First-principles data

* TiO₂ (100) (P4₂/mnm) on Ca₂Si (100) (Pnma): r²SCAN+rVV10 with HSE06 band edges valence offset (film less substrate) -3.08 eV, conduction offset (film less substrate) -0.381 eV
* KI (100) (Fm3̄m) on SrTiO₃ (100) (Pm3̄m): r²SCAN+rVV10 with HSE06 band edges valence offset (film less substrate) 1.20 eV, conduction offset (film less substrate) 2.57 eV
* Fm-3m SrO(100) on Fddd Sc2S3(001): r²SCAN+rVV10 with HSE06 band edges valence offset (film less substrate) -1.07 eV, conduction offset (film less substrate) 1.77 eV
* GdAlO₃ (001) (Pnma) on CuGaS₂ (110) (I4̄2d), coincidence cell 2: r²SCAN+rVV10 with HSE06 band edges (remark: 4f levels left out) valence offset (film less substrate) -2.47 eV, conduction offset (film less substrate) 2.18 eV
* RbLuSe₂ (112̄0) (R3̄m) on ZrO₂ (110) (P2₁/c): r²SCAN+rVV10 with HSE06 band edges valence offset (film less substrate) 2.61 eV, conduction offset (film less substrate) 0.0584 eV
* CdSe (101̄0) (P6₃mc) on InP (111)B (F4̄3m): r²SCAN+rVV10 with HSE06 band edges valence offset (film less substrate) -0.309 eV, conduction offset (film less substrate) -0.233 eV
* Ba₃In₂O₆ (001) (I4/mmm) on Ba₂ZnAs₂ (010) (Ibam): r²SCAN+rVV10 with HSE06 band edges valence offset (film less substrate) -2.04 eV, conduction offset (film less substrate) -1.04 eV
* CaO (100) (Fm3̄m) on InSe (0001) (P6̄m2): r²SCAN+rVV10 with HSE06 band edges valence offset (film less substrate) 0.0924 eV, conduction offset (film less substrate) 4.30 eV
* CdS (101̄0) (P6₃mc) on Mg₂Ge (110) (Fm3̄m): r²SCAN+rVV10 with HSE06 band edges valence offset (film less substrate) -1.68 eV, conduction offset (film less substrate) 0.0860 eV
* Cu₃PSe₄ (110) (Pmn2₁) on ZnO (101̄0) (P6₃mc): r²SCAN+rVV10 with HSE06 band edges valence offset (film less substrate) 2.02 eV, conduction offset (film less substrate) 0.566 eV
* BeTe (110) (F4̄3m) on InGaP₂ (112) (P4̄m2) [zincblende (110)]: r²SCAN+rVV10 with HSE06 band edges valence offset (film less substrate) 0.136 eV, conduction offset (film less substrate) 0.739 eV
* TlSbTe₂ (112̄0) (R3̄m) on SnO₂ (100) (P4₂/mnm): r²SCAN+rVV10 with HSE06 band edges valence offset (film less substrate) 3.15 eV, conduction offset (film less substrate) 0.406 eV
* MgF₂ (110) (P4₂/mnm) on InGaAs₂ (100) (P4̄m2) [zincblende (110)]: r²SCAN+rVV10 with HSE06 band edges valence offset (film less substrate) -6.44 eV, conduction offset (film less substrate) 2.63 eV
* WS₂ (0001) (P6₃/mmc) on AlInN₂ (110) (Pmc2₁) [wurtzite (10-10)], coincidence cell 2: r²SCAN+rVV10 with HSE06 band edges valence offset (film less substrate) 0.212 eV, conduction offset (film less substrate) -0.799 eV
* P (010) (Cmce) on CuGaSe₂ (110) (I4̄2d): r²SCAN+rVV10 with HSE06 band edges valence offset (film less substrate) 1.06 eV, conduction offset (film less substrate) 0.0913 eV
* C2/m Gd3BiO3(100) on Fd-3m Ge(110), fit 3: r²SCAN+rVV10 with HSE06 band edges (remark: 4f levels left out) valence offset (film less substrate) 0.895 eV, conduction offset (film less substrate) 0.845 eV